Compound & Symmetry & System & Theory & Remark & Isotropic hyperfine constant a(²⁵Mg) [MHz] & Axial component b of the ²⁵Mg hyperfine tensor (A∥ = A_iso + 2b) [MHz] \\
\hline
B1 MgO & - & Sc(Mg)–V(O), charge 0, spin 1/2, about C2v symmetry, nucleus: Mg with 5 O at 2.07 to 2.13 Å, 2.94 Å from the atom with the most spin, mean of 2 alike & hybrid DFT (HSE06) & the isotropic part lacks core polarization & 2.50 & 0.23 \\
wurtzite GaN & P63mc & Mg(Ga)–Mn(Ga), charge -1, spin 2, about Cs symmetry, nucleus: Mg with 4 N at 2.03 to 2.09 Å, part of the defect, 3.13 Å from the atom with the most spin & DD-PBE0 on HSE06 geometries & the isotropic part lacks core polarization & -0.44 & -0.15 \\
h-BN & - & Mg(B)–Si(B), at the measured lattice, charge +1, spin 1/2, about C1 symmetry, nucleus: Mg with 4 N at 1.92 to 2.19 Å, part of the defect, 2.0 Å from the atom with the most spin & hybrid DFT (HSE06) & the isotropic part lacks core polarization & 6.90 & -0.79 \\